DFT results

a photodiode's simulation (drift-diffusion, with HSE06's gap and AMSET on r2SCAN's bands) predicts that β-Hf2O(PO4)2 (wavelength: 248, thickness: 2000, diameter: 80, bias: 5, gap: HSE06, bands: semilocal) has a QE at 248 nm of 0.00 % and a product of 3 dB bandwidth and QE of 0.00 GHz.